Formula, Symmetry, Case, Functional, Remark, Result
orthorhombic Au3La3Mg2Sn (010), Amm2, 19.6 Å thick film, r²SCAN+SOC, -, density of states within about 0.2 eV of the Fermi energy 0.678 states/eV per atom
ScZr2Rh4Zn, R-3m, -, r²SCAN+SOC, -, density of states within about 0.2 eV of the Fermi energy 0.585 states/eV per atom
Rh, -, "(001) film, ~9 Å thick, outermost Rh replaced by Ru", DFT (PBEsol), -, density of states within about 0.2 eV of the Fermi energy 1.494 states/eV per atom
La2O3-type N3U2, -, -, DFT (r2SCAN), -, density of states within about 0.2 eV of the Fermi energy 0.436 states/eV per atom; spin polarization ratio near the Fermi energy 99.89 %; maximum spin magnetic moment on a single atom 1.572 μB
tetragonal CoMn3 (100), I4/mmm, 6.9 Å thick film, DFT (PBEsol), doubtful, density of states within about 0.2 eV of the Fermi energy 1.112 states/eV per atom; spin polarization ratio near the Fermi energy 4.54 %; maximum spin magnetic moment on a single atom 3.492 μB
CrB-type GeY (110), -, 15.8 Å thick film, rev-vdW-DF2, -, density of states within about 0.2 eV of the Fermi energy 0.679 states/eV per atom
hexagonal Ag3LaZn2 (10-10), P6_3/mmc, 11.8 Å thick film, r²SCAN+SOC, -, density of states within about 0.2 eV of the Fermi energy 0.465 states/eV per atom
monoclinic Hf2NbTe6, C2/m, -, rVV10, -, density of states within about 0.2 eV of the Fermi energy 0.542 states/eV per atom; Voigt–Reuss–Hill shear modulus 14.07 GPa; VRH Young's modulus 36.39 GPa; ν (Hill average) 0.293
GeNi3Si2Ti3, -, "(10-10) film, thickness t ≈ 10 Å (ordered-cell indices), Sn substitution at the outermost Si sites", hybrid DFT (HSE06), -, density of states within about 0.2 eV of the Fermi energy 0.498 states/eV per atom
PdCu2Sn4, R-3m, "(10-11) surface, 11.0 Å film", DFT (r2SCAN), -, density of states within about 0.2 eV of the Fermi energy 0.387 states/eV per atom
hexagonal Hf3In3Zr (0001), P6_3/m, 10.0 Å thick film, HISS, -, density of states within about 0.2 eV of the Fermi energy 0.652 states/eV per atom
orthorhombic AuSn (100), Pnma, 17.3 Å thick film, DFT (r2SCAN), -, density of states within about 0.2 eV of the Fermi energy 0.444 states/eV per atom
Nb5Ni, -, "(010) film, approx. thickness: 13 Å, orientation: {110} (parent cubic basis)", DFT (r2SCAN), -, density of states within about 0.2 eV of the Fermi energy 1.139 states/eV per atom
orthorhombic CoCrP (010), Pnma, 3.5 Å thick film, hybrid DFT (HSE06), -, density of states within about 0.2 eV of the Fermi energy 0.205 states/eV per atom; spin polarization ratio near the Fermi energy 91.91 %; maximum spin magnetic moment on a single atom 3.348 μB
hexagonal Au4BaLa, P6/mmm, -, SOGGA, -, density of states within about 0.2 eV of the Fermi energy 0.595 states/eV per atom
tetragonal Au4MnY (110), P4/mmm, 7.5 Å thick film, DFT (r2SCAN), -, density of states within about 0.2 eV of the Fermi energy 0.463 states/eV per atom; maximum spin magnetic moment on a single atom 4.481 μB
NiAgSe3, -, "(010) film, about 12 Å thick (on the ordered crystal's own axes), with Te for the outermost Se", hybrid DFT (HSE06), -, density of states within about 0.2 eV of the Fermi energy 0.420 states/eV per atom
NaCl-type BiPu (110), -, 11.1 Å thick film, PBEsol+SOC, not the ground state, density of states within about 0.2 eV of the Fermi energy 3.866 states/eV per atom; maximum spin magnetic moment on a single atom 4.977 μB; magnitude of the largest atomic orbital magnetic moment 2.949 μB
tetragonal Fe4Ni5 (100), I4/mmm, 15.0 Å thick film, DFT (r2SCAN), -, density of states within about 0.2 eV of the Fermi energy 0.868 states/eV per atom; maximum spin magnetic moment on a single atom 3.226 μB
cubic AgPd2Sb (110), Fm-3m, 11.4 Å thick film, WC, -, density of states within about 0.2 eV of the Fermi energy 0.522 states/eV per atom
tetragonal Ru5Ta4Zn, P4/mmm, -, r²SCAN+SOC, doubtful, density of states within about 0.2 eV of the Fermi energy 0.784 states/eV per atom
tetragonal CoGa2, I4/mmm, -, DFT (r2SCAN), -, density of states within about 0.2 eV of the Fermi energy 0.529 states/eV per atom
tetragonal NbTi2 (001), I4/mmm, 4.4 Å thick film, DFT (PBEsol), -, density of states within about 0.2 eV of the Fermi energy 1.964 states/eV per atom
trigonal GaRu3Ti2 (10-10), P-3m1, 7.4 Å thick film, hybrid DFT (HSE06), -, density of states within about 0.2 eV of the Fermi energy 0.343 states/eV per atom
VPt5Ni6, Immm, "(001) surface, 5.6 Å film", DFT (r2SCAN), doubtful, density of states within about 0.2 eV of the Fermi energy 1.107 states/eV per atom; spin polarization ratio near the Fermi energy -55.11 %; maximum spin magnetic moment on a single atom 1.017 μB
tetragonal CaGe2PdPt (100), P4/nmm, 4.3 Å thick film, DFT (r2SCAN), doubtful, density of states within about 0.2 eV of the Fermi energy 0.431 states/eV per atom
monoclinic AgFe2Pd8 (100), C2/m, 19.8 Å thick film, hybrid DFT (HSE06), -, density of states within about 0.2 eV of the Fermi energy 0.340 states/eV per atom; spin polarization ratio near the Fermi energy -42.80 %
Ni3Cu, P4/mmm, -, mBEEF, -, density of states within about 0.2 eV of the Fermi energy 0.871 states/eV per atom; mean carrier speed at the Fermi energy 3.299 10⁵ m/s; spin polarization ratio near the Fermi energy -64.27 %; maximum spin magnetic moment on a single atom 0.782 μB
tetragonal NbV4W5 (110), P4/mmm, 4.4 Å thick film, DFT (r2SCAN), -, density of states within about 0.2 eV of the Fermi energy 1.322 states/eV per atom
hexagonal BaIrO3 (11-20), P6_3mc, 11.4 Å thick film, optB88-vdW, -, density of states within about 0.2 eV of the Fermi energy 0.458 states/eV per atom
Nb3Pd2, I4/mmm, -, HISS, -, density of states within about 0.2 eV of the Fermi energy 0.608 states/eV per atom
PtAg2, P-3m1, "(10-11) surface, 6.9 Å film", DFT-LDA, -, density of states within about 0.2 eV of the Fermi energy 0.465 states/eV per atom